SrNbWTe5 in P21/m; r²SCAN; largest site-resolved magnetic moment: 0.32 μ_B; volume magnetization μ0M: 0.00 T; absolute spin polarisation at the Fermi level: 0.00 %; min(E_non-FM) − EFM: -9 meV per magnetic atom
perovskite ScVO3; r2SCANh; largest site-resolved magnetic moment: 1.50 μ_B; volume magnetization μ0M: 0.00 T; min(E_non-FM) − EFM: -2 meV per magnetic atom
ScZr2Nb2Mn4Fe4Al2 in I-4; r²SCAN (remark: the magnetic order is undecided); largest site-resolved magnetic moment: 3.04 μ_B; volume magnetization μ0M: 0.03 T; absolute spin polarisation at the Fermi level: 2 %; min(E_non-FM) − EFM: -10.7 meV per magnetic atom
Mn3Fe3Si2P in P-62m; r²SCAN; largest site-resolved magnetic moment: 3.13 μ_B; volume magnetization μ0M: 1.54 T; absolute spin polarisation at the Fermi level: 54 %; min(E_non-FM) − EFM: 106 meV per magnetic atom